crystal	space group	system	functional	result
Ta36AuSi17C18	P-6m2	-	r²SCAN	G-modulus 117 GPa; Young's modulus E 300 GPa
Ca3Ta2O8	I41/a	-	HSE06	computed VBM–CBM gap 5.86 eV
Pt2Si3	P-4m2	-	r²SCAN	net magnetization 0.00 μB per atom
RaGa4O7	P63/m	-	r²SCAN	heat of formation -2.29 eV/atom
Mg3S8	R-3	-	r2SCAN+rVV10	maximum on-site magnetic moment 0.12 μ_B; J_s 0.00 T; unsigned degree of spin polarisation at E_F 0.00 %; energetic preference for ferromagnetism over the lowest-lying alternative ordering -6 meV per magnetic atom
GeSi3	R-3m	(0001) surface	r2SCAN+rVV10	γ_surf 1.62 J/m²
CdBe2Se3	Fdd2	-	r2SCAN+rVV10	computed VBM–CBM gap 2.90 eV
Ca2HfZr2C3O2	I4/mmm	-	r²SCAN	surface energy of the most stable facet and termination 0.61 J/m²; Φ (lowest-energy face, lowest-energy termination) 1.29 eV